{"formula": "AgInSe2", "sg": "R-3m", "case": "+0.75% biaxial strain in the (11-20) plane", "xc": "MACE-MPA-0 (machine-learned potential)", "energy relative to the unstrained cell [meV/atom]": 0.704, "mean in-plane stress, positive in tension [GPa]": 0.645}
{"formula": "RuIr3", "sg": "I4/mmm", "xc": "PBEsol", "resistivity from phonons at 300 K (in the basal plane) [μΩ cm]": 5.287, "resistivity from phonons at 300 K (along c) [μΩ cm]": 5.479, "electron-phonon coupling constant λ": 0.434, "electrons' mean free path at 300 K [nm]": 7.965}
{"formula": "trigonal GaB2Sb3", "sg": "P3m1", "xc": "LDA", "remark": "doubtful: it includes the strain energy of another functional's geometry", "formation energy [eV per atom]": 0.4}
{"formula": "VNbSiGe", "sg": "Pmm2", "case": "on the lattice of TiNbSiGe", "xc": "AM05", "theoretical band gap [eV]": 0.0}
{"formula": "tetragonal TaHfAlO6", "sg": "P42nm", "xc": "TM", "mean electron effective mass [electron masses]": 1.01}
{"formula": "ZrMnZn4", "sg": "F-43m", "xc": "MACE-MPA-0 (machine-learned potential)", "formation energy [eV per atom]": -0.1}
{"formula": "monoclinic Cd2Si2AsP3", "sg": "C2", "xc": "HSE06", "remark": "without LO-TO splitting", "highest zone-center phonon frequency [cm⁻¹]": 487}
{"formula": "cubic Mn4TiSc", "sg": "F-43m", "case": "-2% biaxial strain in the (111) plane", "xc": "PET-OMat-S (machine-learned potential)", "remark": "without LO-TO splitting", "highest zone-center phonon frequency [cm⁻¹]": 361}
{"formula": "rhombohedral ZnGaInO4", "sg": "R3m", "case": "-2% biaxial strain in the (0001) plane", "xc": "r²SCAN", "volume [Å³ per atom]": 11}
{"formula": "trigonal TiSTe", "sg": "P-3m1", "case": "-4.5% biaxial strain in the (0001) plane", "xc": "rVV10", "density of states within about 0.2 eV of the Fermi level [states/eV per atom]": 0.555, "energy relative to the unstrained cell [meV/atom]": 36.83, "mean in-plane stress, positive in tension [GPa]": -5.763}
{"formula": "orthorhombic Al5PtWTi", "sg": "Pmm2", "xc": "PBEsol", "bulk modulus [GPa]": 150}
{"formula": "tetragonal K2Cs2OCl2", "sg": "I4/mmm", "xc": "LDA", "remark": "doubtful: it includes the strain energy of another functional's geometry", "formation energy [eV per atom]": -1.8}
{"formula": "orthorhombic GaAl2Mo3Sb3", "sg": "Fmm2", "xc": "MACE-MPA-0 (machine-learned potential)", "bulk modulus [GPa]": 156}
{"formula": "tetragonal NbZrCO", "sg": "P4/mmm", "case": "on the lattice of ZrNbCN", "xc": "PBEsol+DMFT", "largest lasting moment of a d shell in the paramagnet [μB]": 0.090, "largest instantaneous moment of a d shell [μB]": 1.636, "mass enhancement of the quasiparticles": 1.053}
{"formula": "monoclinic GaBr2", "sg": "C2/m", "xc": "r2SCAN+D3(BJ)", "lowest optical phonon at the zone centre (negative if imaginary) [cm⁻¹]": 30.98}
{"formula": "Ga2NSb", "sg": "Pmc21", "xc": "r²SCAN", "lowest optical phonon at the zone centre (negative if imaginary) [cm⁻¹]": 42.51}
{"formula": "tetragonal Cu2LiPSe4", "sg": "I-42m", "xc": "HSE06", "volume [Å³ per atom]": 22}
{"formula": "LaAt3", "sg": "Cmcm", "xc": "r2SCAN+D3(BJ)", "formation energy [eV per atom]": -1.8}
{"formula": "TiNbSi2", "sg": "C2/m", "xc": "PBEsol", "volume [Å³ per atom]": 15}
{"formula": "rhombohedral Zn3Mg2Se4Te", "sg": "R3m", "case": "-1.2% uniaxial strain along [1-100]", "xc": "HSE06", "remark": "without LO-TO splitting", "highest zone-center phonon frequency [cm⁻¹]": 338}
{"formula": "CaMg2Pt3", "sg": "P4/mmm", "xc": "HSE06", "formation energy [eV per atom]": -0.9}
{"formula": "tetragonal Lu2Ba3O6", "sg": "I4/mmm", "xc": "PBEsol", "theoretical band gap [eV]": 2.4}
{"formula": "tetragonal OsK2O2Br4", "sg": "I4/mmm", "xc": "PBEsol", "volume [Å³ per atom]": 27}
{"formula": "monoclinic Sr2CAs2ClBr", "sg": "Cm", "case": "-1.5% uniaxial strain along [010]", "xc": "SevenNet-0+D3(BJ) (machine-learned potential)", "remark": "doubtful: it relaxed to a cell whose proportions differ from the given one's by over 8%", "energy relative to the unstrained cell [meV/atom]": -0.059, "uniaxial stress, positive in tension [GPa]": 0.054}